First-principles data

crystal & space group & functional & atomic volume [Å3/atom] \\
\hline
vacancy-ordered double perovskite I$_{6}$Rb$_{2}$Te & P4/mnc & PBE & 46.9 \\
NaSrFe2O6 & P4/mmm & r2SCAN+U & 10.9 \\